crystal & case & functional & remark & initial-state O 1s core-level shift (CLS) from the mean O binding energy in the defect-free film [eV] & O 1s binding energy shift without final-state effects, relative to the same atom in the absence of the defect [eV] \\
\hline
amorphous Ga-Zn oxide (Ga:Zn = 1:1) & O atom (bonded to 1 Ga and 2 Zn; 3.12 Å from the defect) at an O vacancy (charge 0; the missing O was bonded to 1 Ga and 2 Zn; nearest metals Ga at 1.5 Å, Zn at 1.6 Å, Zn at 1.7 Å, Zn at 3.5 Å and Zn at 3.6 Å) & DFT (r2SCAN) & not checked against measurements; a learned potential made the glass; with the core hole its sign may differ & -0.30 & 0.04 \\
amorphous indium-zinc oxide (1:2 In:Zn) & O atom (bonded to 3 In and 1 Zn; 3.41 Å from the defect) at an O vacancy (charge +2; the missing O was bonded to 2 In and 2 Zn; nearest metals Zn at 2.2 Å, Zn at 2.7 Å, In at 2.8 Å, In at 3.0 Å and Zn at 3.1 Å) & DFT (r2SCAN) & not checked against measurements; a learned potential made the glass; without the cell's charged background, about 0.2 eV higher per unit of positive charge; with the core hole its sign may differ & 0.13 & 0.14 \\
amorphous indium-zinc oxide (1:3 In:Zn) & O atom (bonded to 1 In and 3 Zn; 2.90 Å from the defect) at an O vacancy (charge +2; the missing O was bonded to 1 In and 3 Zn; nearest metals Zn at 2.1 Å, Zn at 2.1 Å, In at 2.5 Å, Zn at 2.8 Å and In at 3.3 Å) & DFT (r2SCAN) & not checked against measurements; a learned potential made the glass; without the cell's charged background, about 0.2 eV higher per unit of positive charge; with the core hole its sign may differ & 0.21 & 0.05 \\
amorphous In-Ga-Zn oxide (In:Ga:Zn = 1:1:2) & O atom (bonded to 1 In and 2 Zn; 2.97 Å from the defect) at an O vacancy with one H 2.2 Å away (charge -1; as H on metal; the missing O was bonded to 2 Ga and 1 Zn; the metals nearest to the vacant site are Ga at 1.6 Å, Zn at 1.7 Å, Ga at 2.7 Å, Zn at 3.1 Å and Zn at 3.2 Å) & DFT (r2SCAN) & not checked against measurements; a learned potential made the glass; metals trap two of the electrons, and in HSE06 such forms are almost never as stable as charge +1; includes a lasting rearrangement of the glass; without the cell's charged background, about 0.2 eV higher per unit of positive charge; with the core hole its sign may differ & -0.61 & -0.12 \\
amorphous gallium-zinc oxide (2:1 Ga:Zn) & O atom (bonded to 2 Ga and 1 Zn; to 2 Ga and 2 Zn without the defect; 3.75 Å from the defect) at an O vacancy holding one H (charge -1; as H on metal; the missing O was bonded to 2 Ga and 1 Zn; nearest metals Ga at 1.7 Å, Zn at 2.0 Å, Ga at 2.5 Å, Zn at 3.0 Å and Ga at 3.1 Å) & DFT (r2SCAN) & not checked against measurements; a learned potential made the glass; metals trap two of the electrons; without the cell's charged background, about 0.2 eV higher per unit of positive charge; with the core hole its sign may differ & -0.56 & -0.17 \\
amorphous indium-gallium oxide (1:2 In:Ga) & O atom (bonded to 2 In and 2 Ga; 3.52 Å from the defect) at an O vacancy holding two H (charge +2; as one H on metal and a hydroxyl; the missing O was bonded to 3 Ga; nearest metals Ga at 2.0 Å, Ga at 2.1 Å, Ga at 2.3 Å, Ga at 2.8 Å and Ga at 3.1 Å) & DFT (r2SCAN) & not checked against measurements; a learned potential made the glass; without the cell's charged background, about 0.2 eV higher per unit of positive charge; with the core hole its sign may differ & 0.29 & 0.49 \\
amorphous In-Ga-Zn oxide (In:Ga:Zn = 3:2:1) & O atom (bonded to 2 In and 1 Zn; 3.57 Å from the defect) at an O vacancy holding one H (charge -1; as H on metal; the missing O was bonded to 1 In, 2 Ga and 1 Zn; nearest metals Ga at 1.8 Å, Ga at 2.2 Å, In at 2.5 Å, Ga at 3.0 Å and Zn at 3.2 Å) & DFT (r2SCAN) & not checked against measurements; a learned potential made the glass; it may ionize in a larger cell; metals trap two of the electrons, and in HSE06 such forms are almost never as stable as charge +1; includes a lasting rearrangement of the glass; without the cell's charged background, about 0.2 eV higher per unit of positive charge; with the core hole its sign may differ & -0.12 & 0.09 \\
amorphous gallium-zinc oxide (5:1 Ga:Zn) & O atom (bonded to 3 Ga; 3.61 Å from the defect) at interstitial H (charge -1; as a hydroxyl; nearest metals Ga at 2.4 Å, Ga at 2.5 Å, Ga at 2.5 Å, Ga at 2.7 Å and Ga at 2.9 Å) & DFT (r2SCAN) & not checked against measurements; a learned potential made the glass; metals trap two of the electrons; includes a lasting rearrangement of the glass; without the cell's charged background, about 0.2 eV higher per unit of positive charge; with the core hole its sign may differ & -0.57 & 0.04 \\